Calculated properties

amorphous In-Ga oxide (In:Ga = 1:2), O atom (bonded to 3 Ga at 1.85 to 1.96 Å) (the lower in coupling of 2 such), defect-free, quenched sample 4 by r²SCAN with semicore states (remark: such values missed their lab check; a learned potential made the glass) => ¹⁷O C_Q 5.35 MHz
am-In2O3, O atom (bonded to 4 In at 2.13 to 2.37 Å), defect-free, melt-quenched sample 6 by r²SCAN with semicore states (remark: such values missed their lab check; a learned potential made the glass) => ¹⁷O C_Q -2.30 MHz
amorphous In-Ga oxide (In:Ga = 1:1), O atom (bonded to 2 In and 2 Ga; 2.35 Å from the defect) at an O vacancy (charge 0; the missing O was bonded to 3 In and 1 Ga; nearest metals Ga at 1.5 Å, In at 2.0 Å, In at 2.4 Å, In at 2.5 Å and Ga at 3.5 Å) by r2SCAN (remark: such values missed their lab check; a learned potential made the glass) => ¹⁷O C_Q 3.49 MHz, EFG asymmetry parameter η 0.26
amorphous Ga-Zn-O with Ga:Zn = 1:2, O atom (bonded to 2 Ga and 1 Zn; 2.56 Å from the defect) at interstitial H (charge -1; as H on metal; nearest metals Zn at 1.6 Å, Ga at 2.9 Å, Zn at 3.0 Å, Zn at 3.2 Å and Ga at 3.4 Å) by r2SCAN (remark: such values missed their lab check; a learned potential made the glass; usually not the lowest form at this charge) => ¹⁷O C_Q 5.59 MHz, EFG asymmetry parameter η 0.59
amorphous In-Zn oxide (In:Zn = 5:1), O atom (bonded to 3 In and 1 Zn; 2.40 Å from the defect) at interstitial H (charge +1; as a hydroxyl; nearest metals Zn at 2.3 Å, Zn at 2.3 Å, In at 2.5 Å, In at 2.6 Å and In at 2.7 Å) by r2SCAN (remark: such values missed their lab check; a learned potential made the glass) => ¹⁷O C_Q 1.05 MHz, EFG asymmetry parameter η 0.88
am-Ga2O3, O atom (bonded to 3 Ga; 2.31 Å from the defect) at an O vacancy holding one H (charge +1; as H on metal; the missing O was bonded to 3 Ga; nearest metals Ga at 1.9 Å, Ga at 2.2 Å, Ga at 2.6 Å, Ga at 2.7 Å and Ga at 2.9 Å) by LAK on r²SCAN geometries (remark: such values missed their lab check; a learned potential made the glass) => ¹⁷O C_Q 4.81 MHz
amorphous In-Ga-Zn oxide (In:Ga:Zn = 1:4:1), O atom (bonded to 1 In, 1 Ga and 1 Zn at 1.78 to 2.09 Å), defect-free, quenched sample 5 by r²SCAN with semicore states (remark: such values missed their lab check; a learned potential made the glass) => ¹⁷O C_Q -4.53 MHz
amorphous In-Zn-O with In:Zn = 2:1, O atom (bonded to 3 In and 1 Zn; 3.88 Å from the defect) at interstitial H (charge +1; as a hydroxyl; nearest metals Zn at 2.3 Å, In at 2.6 Å, In at 2.7 Å, In at 2.7 Å and In at 2.8 Å) by LAK on r²SCAN geometries (remark: such values missed their lab check; a learned potential made the glass; the structure isn't a minimum in HSE06) => ¹⁷O C_Q -2.23 MHz
a-In–Ga–Zn–O with cation ratio In:Ga:Zn = 2:3:1, O atom (neighbours Ga at 1.93 Å (which has 5 O), Zn at 1.98 Å (4 O), In at 2.14 Å (6 O); 3.54 Å from the defect) at an O vacancy with one H 2.0 Å away (charge -1; as H on metal; the missing O was bonded to 1 In and 2 Ga; the metals nearest to the vacant site are In at 1.5 Å, Ga at 2.0 Å, Ga at 2.6 Å, Zn at 3.3 Å and Ga at 3.4 Å) by HSE06 on r²SCAN geometries (remark: such values missed their lab check; a learned potential made the glass; it may ionize in a larger cell; metals trap two of the electrons, and in HSE06 such forms are almost never as stable as charge +1) => ¹⁷O C_Q -3.53 MHz, EFG asymmetry parameter η 0.35
amorphous In-Ga-Zn oxide (In:Ga:Zn = 2:1:3), O atom (bonded to 1 In and 3 Ga; to 1 In and 2 Ga without the defect; 3.89 Å from the defect) at an O vacancy (charge 0; the missing O was bonded to 2 In and 1 Zn; nearest metals Zn at 1.3 Å, In at 2.1 Å, In at 2.2 Å, Ga at 2.9 Å and Ga at 3.0 Å) by HSE06 on r²SCAN geometries (remark: such values missed their lab check; a learned potential made the glass) => ¹⁷O C_Q 2.88 MHz
a-In–Ga–Zn–O with cation ratio In:Ga:Zn = 1:2:1, O atom (bonded to 1 In, 1 Ga and 1 Zn at 1.84 to 2.04 Å), defect-free, melt-quenched sample 8 by LAK on r²SCAN geometries (remark: such values missed their lab check; a learned potential made the glass) => ¹⁷O C_Q 5.15 MHz
a-InGaZnO4 model prepared by cooling at 3 K/ps, O atom (bonded to 1 In, 1 Ga and 1 Zn; 2.36 Å from the defect) at interstitial H (charge -1; as H on metal; nearest metals Zn at 1.6 Å, Ga at 1.7 Å, Zn at 3.0 Å, Ga at 3.2 Å and In at 3.3 Å) by HSE06 on r²SCAN geometries (remark: such values missed their lab check; a learned potential made the glass; usually not the lowest form at this charge) => ¹⁷O C_Q 3.93 MHz